* BiCsNa2 [R3m, no. 160]: r2SCAN meta-GGA computed min. direct gap 0.265 eV
* CH3F2NOS [P-1, no. 2], pressurized to 2 GPa: r2SCAN+D3(BJ) computed min. direct gap 5.831 eV
* NaScSe2 [P3m1, no. 156]: HSE06 hybrid DFT computed min. direct gap 3.185 eV, harmonic average of the effective mass of holes over crystal directions 0.423 mₑ
* delafossite CuLaO2: DD-r2SCANH+SOC computed min. direct gap 4.542 eV
* Be3Pb3S2Se4 [Cm, no. 8]: HSE06 hybrid DFT computed min. direct gap 2.042 eV
* Cd2O6Sn3Zn [P4mm, no. 99]: PBE0 computed min. direct gap 2.409 eV
* STe2Zn3 [P3m1, no. 156]: HSE06 hybrid DFT computed min. direct gap 1.281 eV
* ordered GaSe0.5S0.5 [R3m, no. 160], +2% biaxial (0001) strain at constant perpendicular cell length: r2SCAN+D3(BJ) computed min. direct gap 1.350 eV
* C24H18N6 [P-1, no. 2], under biaxial strain of +1.2% in the (010) plane: r2SCAN+rVV10 computed min. direct gap 0.277 eV
* Cd7Se5Te2 [R3m, no. 160]: r2SCAN meta-GGA computed min. direct gap 0.518 eV
* Pb3SSe5Sn3 [P3m1, no. 156]: HSE06 hybrid DFT computed min. direct gap 0.373 eV, harmonic average of the effective mass of holes over crystal directions 0.124 mₑ
* F2GeH3NOS [P-1, no. 2], pressurized to 0.5 GPa: HSE06+D3 computed min. direct gap 7.055 eV